1. WSi₂ (space group I4/mmm), one excess Ge atom, on a Si site, having kicked out the Si atom: r2SCAN Ge site moment, m(Ge) 0 Bohr magnetons, defect relaxation volume 21.4 Å³, shortest germanium-tungsten distance 2.63 angstrom, shortest germanium-silicon distance 2.63 angstrom